Q: What does DFT-PBEsol give for Y6Cu6Te2Se (P-62m)?
A: The volume per atom is 21.8 Å3/atom.

Q: What does DFT-r2SCAN give for PbSnHg₂Cu₄Se₈ (Imm2, no. 44)?
A: The volume per atom is 25.3 Å3/atom.

Q: What does SevenNet-0+D3(BJ) (machine-learned potential) give for ordered ReSe₀.₅Te₁.₅ (P1̄, no. 2)?
A: The volume per atom is 23.4 Å3/atom.

Q: What does DFT-r2SCAN give for Ga₂InAl₅P₂As₆ (Cm, no. 8)?
A: The volume per atom is 22.9 Å3/atom.